First-principles data

| Formula | Space group | measured | Method | E_f [eV/atom] |
|---|---|---|---|---|
| TaLiO2 | P63/mmc, hexagonal | - | r2SCAN+rVV10 | -2.63 |
| NbRhPd2 | I4/mmm | - | r2SCAN meta-GGA | -0.42 |
| Hf6In3N4 | P-6m2, hexagonal | - | r2SCAN meta-GGA | -1.26 |
| CaMg2Mn2C5N10 | C2/m, monoclinic | - | r2SCAN+rVV10 | -0.66 |
| Zr3NaN3H | Pm-3m, cubic | - | r2SCAN meta-GGA | -0.97 |
| AuHf2B3 | Cmcm, orthorhombic | - | r2SCAN meta-GGA | -0.89 |
| ZrSrN2 | R-3m, rhombohedral | - | HSE06 hybrid DFT | -1.40 |
| TiVO4 | P-421m | - | r2SCAN+U | -2.86 |
| LuTlSe2 | R-3m, rhombohedral | - | HSE06+D3 | -1.52 |
| Zn4Se3S | R3m, rhombohedral | - | r2SCAN meta-GGA | -0.87 |
| W2B | I4/m, tetragonal | W2B (tetragonal C16 CuAl2-type, I4/mcm): formation enthalpy = -65.3 kJ/mol (298 K) | r2SCAN meta-GGA | -0.27 |
| InNHF | P212121, orthorhombic | - | HSE06+D3 | -1.08 |
| Tc2Nb2Sc | R-3m, rhombohedral | - | r2SCAN meta-GGA | -0.30 |
| InMn2N | Cmcm, orthorhombic | - | r2SCAN meta-GGA | -0.31 |
| AuNa3O2 | Ibam, orthorhombic | - | r2SCAN meta-GGA | -1.20 |
| Al2ZnSiN4 | Pmc21, orthorhombic | - | r2SCAN meta-GGA | -1.30 |
| CuBiOI2 | P4/nmm, tetragonal | - | HSE06+D3 | -0.70 |
| Zn3Ge5Re4O6N10 | Cm, monoclinic | - | r2SCAN meta-GGA | -0.73 |
| SrMgCdP2 | P21/c | - | r2SCAN meta-GGA | -0.96 |
| HfY4N5 | I4, tetragonal | - | r2SCAN meta-GGA | -1.97 |
| La4CuAu2As8 | P2 | - | r2SCAN meta-GGA | -0.99 |
| Pt7Ru8ReVSc15 | R3m, rhombohedral | - | DFT (PBEsol) | -0.81 |
| Hf3TiPoTe | P4mm | - | DFT-LDA | -0.40 |
| HgTlGe2O7 | Imma, orthorhombic | - | r2SCAN meta-GGA | -1.15 |
| AlPtNi4Co4 | Cmmm, orthorhombic | - | r2SCAN meta-GGA | -0.21 |
| Cr3Al2O12 | Pbcn, orthorhombic | - | r2SCAN meta-GGA | -2.21 |
| Pt24Sc8B | Pm-3m, cubic | - | r2SCAN meta-GGA | -1.12 |
| Na2Cs | Fd-3m, cubic | - | r2SCAN meta-GGA | 0.01 |
| WMoSe2S2 | Pmma | - | r2SCAN+rVV10 | -0.82 |
| Nb3YO6 | P-62m, hexagonal | - | r2SCAN meta-GGA | -2.99 |
| BiMg8RhSn14O40 | Pm | - | r2SCAN meta-GGA | -2.00 |
| Al2CaSe4 | P-3m1, trigonal | - | r2SCAN+rVV10 | -1.31 |